Simulation summary

Compound; Symmetry; System; Theory; Remark; Surface energy [J/m2]
LiCaBi; Pnma; (100) surface, 11.5 Å film; mBEEF; doubtful: it includes the strain energy of another functional's geometry; 0.9
tetragonal Tl₂ZnSiTe₄; I-42m, no. 121; (100) surface plane, 12.5 Å film; r²SCAN+SOC; doubtful: it includes the strain energy of another functional's geometry; 0.2
monoclinic AgCdGaTe₃; Cm, no. 8; (010) surface plane, 8.9 Å film; HISS+SOC; doubtful: it includes the strain energy of another functional's geometry; 0.2
tetragonal CaMgLaAg; P4mm, no. 99; (110) surface plane, 8.0 Å film; PBEsol; -; 0.8